Simulation summary

1. m-zirconia, Zr self-interstitial, spin magnetic moments of 0 and 1 μB in charge states +4 and +3, respectively: HSE06 hybrid DFT (remark: an unsure charge correction; the host also self-traps holes; such energies were too low in their lab check) vertical emission energy for radiative hole capture at charge state +3 2.13 eV, E_opt (vertical), hole photoionization to the valence band from charge +4 3.80 eV
2. N_O + H near the interface of amorphous SiO₂ on amorphous InGaZnO₄, depth in a-InGaZnO₄ = 6.5 Å, relative to interface 1: HSE06 hybrid DFT (remark: one site in one model; the passivant doesn't stay bonded at the defect) total spin magnetic moment (q = +4) 0.00 μB
3. carbon (Fd3̄m, no. 227), sulfur replacing carbon at the Shockley partial of 90° character, Burgers vector 1/6⟨112⟩, line along ⟨110⟩, glide plane (111), core structure: glide set, with the double-period reconstruction, one defect per 10.1 Å of line: r2SCAN meta-GGA (remark: this method missed its lab check in Si) Eb to the dislocation (Eb > 0 attractive), EF − E_VBM = 0.01 eV 1.76 eV, Eb to the dislocation (Eb > 0 attractive), EF − E_VBM = 3.88 eV 5.97 eV
4. interstitial carbon near the 4H-SiC(11̄00)/SiO₂ interface, 1.0 Å into the amorphous SiO2 from interface 2, bonded to 1 C + 3 Si at charge +2, bonded to 1 C + 2 Si at charge -2, Fermi level at the VBM of 4H-SiC, against graphite: r2SCAN meta-GGA (remark: one site in one model; its depth differs with its charge; not checked against measurements) formation energy, charge state +2 1.39 eV